crystal & space group & case & method & result \\
\hline
hcp lutetium & - & ε$_{biax}$ = +1% in the (11-20) plane & PBEsol & DOS within ~0.2 eV of E$_F$ 1.683 states/eV per atom; Fermi velocity averaged over the Fermi surface 2.959 10⁵ m/s; isotropically averaged Drude plasma energy 4.280 eV; directionally averaged resistivity–mean free path product 9.591 10⁻¹⁶ Ω m²; E(ε) − E(0) 1.917 meV/atom; average in-plane stress (tensile positive) 1.080 GPa \\
SrNi$_2$Si$_2$ & I4/mmm, tetragonal & - & HSE06 & DOS within ~0.2 eV of E$_F$ 0.447 states/eV per atom \\
L12 Pt3Ag & Pm-3m & +2% uniaxial strain along [110] & WC+SOC & DOS within ~0.2 eV of E$_F$ 0.995 states/eV per atom; Fermi velocity averaged over the Fermi surface 3.564 10⁵ m/s \\
Zr$_3$Mg & Pmmm, orthorhombic & - & HSE06 & DOS within ~0.2 eV of E$_F$ 0.682 states/eV per atom; modulus of rigidity (Hill average) 36.64 GPa; VRH-averaged elastic modulus E 93.70 GPa; VRH Poisson's ratio 0.279; longitudinal sound speed in the polycrystalline material 4.714 km s⁻¹; isotropic aggregate V$_S$ 2.612 km s⁻¹ \\
Hf$_2$IrCu & Fm-3m, cubic & in the unit cell of Hf$_2$FeCu & AM05 & DOS within ~0.2 eV of E$_F$ 0.643 states/eV per atom; Fermi velocity averaged over the Fermi surface 4.552 10⁵ m/s \\
Zr5In & P-62m & - & optB86b-vdW & DOS within ~0.2 eV of E$_F$ 0.854 states/eV per atom \\
cubic triniobium tin & - & +1% [111] uniaxial strain & PBEsol & DOS within ~0.2 eV of E$_F$ 1.451 states/eV per atom; E(ε) − E(0) 0.588 meV/atom; uniaxial stress (tension positive) 0.884 GPa \\
SrLiZn & P4/nmm & on the lattice of SrMgZn & r²SCAN+D4 & DOS within ~0.2 eV of E$_F$ 0.765 states/eV per atom \\